Computed values

compound	symmetry	method	net magnetic moment μ [μ_B/atom]
Be4Te3Se	I-42m	HSE06 hybrid DFT	0.00
ullmannite-type PdSbTe	-	DFT (PBEsol)	0.00
hexagonal TlSc₄Se₃	P6₃/mmc	r2SCAN meta-GGA	0.00
cubic BaZn	Pm-3m	r2SCAN meta-GGA	0.00